DFT results

Formula, Symmetry, Case, Method, Remark, Result
cubic zinc monosulfide, -, "Va_S defect, energetically preferred configuration in each charge state", DD-r2SCAN, not checked against measurements, "Ω_rel for q = +2 with E_F at the valence-band maximum 21.0 Å³; relaxation volume in charge state +2 with the Fermi level at the conduction band minimum 40.7 Å³; gradient of formation energy against tensile biaxial strain, (001) plane, charge +2, p-type limit (E_F at VBM) -84 meV/%; formation energy change per unit tensile strain under [110] uniaxial stress, q = +2, E_F at the valence band maximum -43 meV/%"
gallium mononitride, -, "O_N-Li_Ga, energetically preferred configuration in each charge state", r²SCAN, not checked against measurements, "relaxation volume in charge state 0 0.7 Å³; dE_f/dε for biaxial strain in the (001) plane, tension positive, q = 0 -63 meV/%; minimum ∂E_form/∂ε over orientations, uniaxial tension along [100] with lateral relaxation, charge state 0 -22 meV/%; rate of change of the formation energy with uniaxial-stress tensile strain along [100], q = 0, highest value over orientations -21 meV/%"
ferroelectric orthorhombic hafnium(IV) oxide, -, "Ta_Hf defect, energetically preferred configuration in each charge state", HSE, not checked against measurements, "Ω_rel for q = +1 with E_F at the valence-band maximum -3.4 Å³; relaxation volume in charge state +1 with the Fermi level at the conduction band minimum -2.0 Å³; gradient of formation energy against tensile biaxial strain, (001) plane, charge +1, p-type limit (E_F at VBM) 57 meV/%; formation energy change per unit tensile strain under [100] uniaxial stress, q = +1, E_F at the valence band maximum -11 meV/%"
rhombohedral perovskite lanthanum aluminium oxide, -, "Va_O defect, energetically preferred configuration in each charge state", HSE, "rough, as the host's stress is far from linear; not checked against measurements", "relaxation volume in charge state 0 -1.2 Å³; dE_f/dε for biaxial strain in the (001) plane, tension positive, q = 0 37 meV/%; minimum ∂E_form/∂ε over orientations, uniaxial tension along [100] with lateral relaxation, charge state 0 -35 meV/%; rate of change of the formation energy with uniaxial-stress tensile strain along [100], q = 0, highest value over orientations 30 meV/%"
β-gallium sesquioxide, -, "Va_O-Li_Ga, energetically preferred configuration in each charge state", r²SCAN, not checked against measurements, Ω_rel for q = +2 with E_F at the valence-band maximum 4.3 Å³; relaxation volume in charge state +2 with the Fermi level at the conduction band minimum 18.7 Å³
Ni₅Al₃, Cmmm, "Niᵢ defect, Ni-Ni dumbbell on Ni site, roughly along ⟨010⟩, a < b setting", r²SCAN, -, relaxation volume in a 128-site supercell 18.6 Å³
aluminium nitride, -, "Re_Al defect, energetically preferred configuration in each charge state", HSE, not checked against measurements, "Ω_rel for q = +2 with E_F at the valence-band maximum 5.0 Å³; relaxation volume in charge state +2 with the Fermi level at the conduction band minimum 19.0 Å³; gradient of formation energy against tensile biaxial strain, (001) plane, charge +2, p-type limit (E_F at VBM) 34 meV/%; formation energy change per unit tensile strain under [100] uniaxial stress, q = +2, E_F at the valence band maximum 12 meV/%"
zinc-blende carborundum, -, "Va_C-O_C, energetically preferred configuration in each charge state", DD-r2SCAN, not checked against measurements, "relaxation volume in charge state 0 -1.5 Å³; lowest (most negative or least positive) strain derivative of the formation energy among defect orientations, (001) biaxial tension, q = 0 -51 meV/%; largest (most positive or least negative) strain derivative of the formation energy among defect orientations, (001) biaxial tension, q = 0 69 meV/%; minimum ∂E_form/∂ε over orientations, uniaxial tension along [110] with lateral relaxation, charge state 0 -107 meV/%; rate of change of the formation energy with uniaxial-stress tensile strain along [110], q = 0, highest value over orientations 181 meV/%"
hexagonal lanthanum sesquioxide, P3̄m1, "Sb_La defect, energetically preferred configuration in each charge state", HSE, not checked against measurements, "relaxation volume in charge state 0 -0.5 Å³; dE_f/dε for biaxial strain in the (001) plane, tension positive, q = 0 33 meV/%; strain coefficient of the formation energy for uniaxial stress along [100], tension positive, charge state q = 0 6 meV/%"
CuAl, C2/m, "Alᵢ defect, with one Cu atom displaced from its lattice site, β = 125°", r²SCAN, -, relaxation volume in a 240-site supercell 15.1 Å³; separation between the defect atom and its nearest Cu neighbour 2.49 angstrom
red copper oxide, Pn3̄m, "Va_Cu defect, energetically preferred configuration in each charge state", DD-r2SCAN, not checked against measurements, "Ω_rel for q = -1 with E_F at the valence-band maximum -8.6 Å³; relaxation volume in charge state -1 with the Fermi level at the conduction band minimum -11.9 Å³; gradient of formation energy against tensile biaxial strain, (001) plane, charge -1, p-type limit (E_F at VBM) 17 meV/%; strain derivative of the defect formation energy for uniaxial stress along [110] (tensile strain positive), charge state -1, E_F at the VBM, minimum over defect orientations 3 meV/%; maximum strain derivative of the defect formation energy over orientations, uniaxial tension along [110], charge state -1, Fermi level at the VBM 7 meV/%"
CaF2, Fm-3m, "vacancy of F, in its lowest form at each charge", r²SCAN, not checked against measurements, relaxation volume in charge state 0 1.1 Å³
dipalladium silicide, P6̄2m, "N at a vacancy trap on the Pd sublattice, energetically most favorable Pd site, N adjacent to 2 Si", r²SCAN, "rough, from a coarse k-mesh", relaxation volume 4.4 Å³
Al₂La, Fd3̄m, off-center substitutional Al at the La site, r²SCAN, -, "relaxation volume in a 192-site supercell -7.4 Å³; separation between the defect atom and its nearest Al neighbour 2.83 angstrom; Δr(Al), displacement of the defect atom from the site centre 0.66 angstrom; Bader charge of the Al defect atom -0.18 e"
BN, F-43m, "Mn on B's site, in its lowest form at each charge", HSE, the spin is unsure; not checked against measurements, "Ω_rel for q = +1 with E_F at the valence-band maximum 8.3 Å³; relaxation volume in charge state +1 with the Fermi level at the conduction band minimum 8.8 Å³; minimum dE_f/dε over defect orientations for biaxial tensile strain in the (001) plane, q = +1, E_F at the VBM -342 meV/%; upper bound over defect orientations of the formation energy change per unit tensile biaxial strain in the (001) plane, charge +1, Fermi level at VBM -296 meV/%; strain derivative of the defect formation energy for uniaxial stress along [110] (tensile strain positive), charge state +1, E_F at the VBM, minimum over defect orientations -173 meV/%; maximum strain derivative of the defect formation energy over orientations, uniaxial tension along [110], charge state +1, Fermi level at the VBM -149 meV/%"
ScAl, Pm3̄m, Cl_Sc defect, r²SCAN, may depend on the cell's size, "relaxation volume in a 216-site supercell 11.6 Å³; separation between the defect atom and its nearest Sc neighbour 2.61 angstrom; Δr(Cl), displacement of the defect atom from the site centre 0.50 angstrom; Bader charge of the Cl defect atom -0.94 e"
θ-Al2O3, C2/m, "interstitial H next to interstitial H, in its lowest form at each charge", DD-r2SCAN, not checked against measurements, "relaxation volume in charge state 0 6.0 Å³; dE_f/dε for biaxial strain in the (001) plane, tension positive, q = 0 -131 meV/%; strain coefficient of the formation energy for uniaxial stress along [100], tension positive, charge state q = 0 -73 meV/%"
alpha-titanium, -, Ge_Ti defect, GGA-PBEsol, this method missed its lab check, "relaxation volume -4.5 Å³; rate of change of formation energy with (001) in-plane biaxial tensile strain 46 meV/%; dE_f/dε (uniaxial stress ∥ [100], tensile ε > 0) 13 meV/%"
elemental silicon, -, "Beᵢ defect, energetically preferred configuration in each charge state", r²SCAN, -, "Ω_rel for q = +2 with E_F at the valence-band maximum 4.0 Å³; relaxation volume in charge state +2 with the Fermi level at the conduction band minimum -1.7 Å³; gradient of formation energy against tensile biaxial strain, (001) plane, charge +2, p-type limit (E_F at VBM) -31 meV/%; formation energy change per unit tensile strain under [110] uniaxial stress, q = +2, E_F at the valence band maximum -14 meV/%"
c-diindium trioxide, -, "Agᵢ defect, in the most stable geometry along its diffusion pathway", r²SCAN, not checked against measurements, Ω_rel for q = +1 with E_F at the valence-band maximum 15.0 Å³; relaxation volume in charge state +1 with the Fermi level at the conduction band minimum 20.4 Å³
cubic Y2O3, Ia-3, "Ti on Y's site next to a vacancy of Y, in the lowest form on its migration path", r²SCAN, a rival form or path lies close; not checked against measurements, Ω_rel for q = -2 with E_F at the valence-band maximum -3.6 Å³; relaxation volume in charge state -2 with the Fermi level at the conduction band minimum -12.3 Å³
β-Si3N4, P63/m, "O on N's site next to interstitial O, in its lowest form at each charge", HSE, not checked against measurements, "Ω_rel for q = -1 with E_F at the valence-band maximum 2.0 Å³; relaxation volume in charge state -1 with the Fermi level at the conduction band minimum -0.2 Å³; gradient of formation energy against tensile biaxial strain, (001) plane, charge -1, p-type limit (E_F at VBM) -95 meV/%; strain derivative of the defect formation energy for uniaxial stress along [100] (tensile strain positive), charge state -1, E_F at the VBM, minimum over defect orientations -135 meV/%; maximum strain derivative of the defect formation energy over orientations, uniaxial tension along [100], charge state -1, Fermi level at the VBM 55 meV/%"
alpha-quartz GeO2, P3121, "vacancy of O, in its lowest form at each charge", HSE, not checked against measurements, "relaxation volume in charge state 0 -10.4 Å³; dE_f/dε for biaxial strain in the (001) plane, tension positive, q = 0 26 meV/%; minimum ∂E_form/∂ε over orientations, uniaxial tension along [100] with lateral relaxation, charge state 0 2 meV/%; rate of change of the formation energy with uniaxial-stress tensile strain along [100], q = 0, highest value over orientations 22 meV/%"
indium gallium zinc oxide, P2/m, "Va_O-Si_Ga, ordered cation sublattice, most stable configuration taken separately for each charge state", r²SCAN, not checked against measurements, "Ω_rel for q = +1 with E_F at the valence-band maximum -8.0 Å³; relaxation volume in charge state +1 with the Fermi level at the conduction band minimum -4.9 Å³; gradient of formation energy against tensile biaxial strain, (001) plane, charge +1, p-type limit (E_F at VBM) 256 meV/%; formation energy change per unit tensile strain under [100] uniaxial stress, q = +1, E_F at the valence band maximum 66 meV/%"